Formula, Case, Functional, Remark, "Bulk-to-segregation-site energy difference for the solute, substitutional in bulk Al₃Sc as reference (negative = exothermic segregation) [eV]"
Σ5 (310)[001] symmetric tilt CSL boundary in L1₂ Al₃Sc with Sc substituted by Zn, "solute on the Sc site 2.4 Å away from the interface plane, boundary area of 1.06 nm² per solute atom", r²SCAN, not checked against measurements, -0.66